First-principles data

Formula & Space group & Theory & Remark & Energy of mixing from Cs2CdTiO4 and Tl2CdTiO4 in the I-4 structure [meV/atom] \\
\hline
CsTl$_{3}$Cd$_{2}$Ti$_{2}$O$_{8}$ & P$\bar{4}$ & MACE-MPA-0 (machine-learned potential) & doubtful: the cell and its end members may not have kept one structure & 9.936 \\
CsTlCdTiO$_{4}$ & I$\bar{4}$ & BEEF-vdW & doubtful: the cell and its end members may not have kept one structure & -0.738 \\